First-principles data

CoNa5SeO2 [P4/mmm] was studied in PBEsol, where its heat of formation equals -1.09 eV per atom.